Simulation summary

[r2SCAN+rVV10] Cs3AgS2 [R-3c]: hole mass (in the ab plane) = 2.9 m_e, hole mass (along c) = 2.7 m_e
[r2SCAN+U] SrBiFeO₄ [P2₁/m, no. 11]: hole mass (along b) = 5.7 m_e, hole mass (along c) = 14 m_e
[r²SCAN] Hf₂N₂Se [Immm, no. 71]: hole mass (along a) = 0.30 m_e, hole mass (along b) = 0.54 m_e, hole mass (along c) = 1.5 m_e
[r2SCAN+rVV10] C26H20N6O12 [P-1]: hole mass (along a) = 12 m_e
[r2SCAN+rVV10] CsEuI2Cl [P4/mbm]: hole mass (along c) = 5.0 m_e
[r²SCAN] BiMgF5 [C2/c]: hole mass (at 12° from c) = 2.5 m_e, hole mass (along b) = 3.7 m_e, hole mass (at 12° from the normal to the bc plane) = 20 m_e
[r²SCAN] TlCuZrS₃ [Cmcm, no. 63]: hole mass (along a) = 0.34 m_e, hole mass (along c) = 0.90 m_e
[r²SCAN] LaY(AsO₄)₂ [I-4, no. 82]: hole mass (in the ab plane) = 3.7 m_e, hole mass (along c) = 5.6 m_e
[r²SCAN] Li2MnN2 [P-3m1]: hole mass (in the ab plane) = 0.90 m_e, hole mass (along c) = 7.3 m_e
[r2SCAN+U+rVV10] NiSnBr₆ [P-31c, no. 163]: hole mass (in the ab plane) = 2.5 m_e, hole mass (along c) = 32 m_e
[r2SCAN+rVV10] C₁₀H₁₀BrClN₂OS [P-1, no. 2]: hole mass (at 30° from the normal to the bc plane) = 6.1 m_e, hole mass (at 15° from [11−1]) = 6.3 m_e, hole mass (at 17° from [011]) = 8.7 m_e
[r2SCAN+rVV10] Sn2Sb2Te5 [P-3m1]: hole mass (in the ab plane) = 0.088 m_e, hole mass (along c) = 0.28 m_e